formula & case & method & remark & intensity-weighted ⟨ν̃_harm⟩ [cm⁻¹] \\
\hline
a-SiO$_2$ with 4.1 surface OH sites per nm² & band of the antisymmetric Si-C stretch of CH3 bonded to Si (mixed with the rock of CH3 bonded to Si; motion of the slab's own bonds; 2 modes per cell) at the reacting site after the step O-H* + SiMe3Cl → O-SiMe3* + HCl, in-plane cell area of 1.5 nm² & PBEsol & such values missed their lab check in r2SCAN+rVV10; one small patch, and a learned potential made the glass; the product may have lower forms; less sure, as it couples to atoms that were held & 668 \\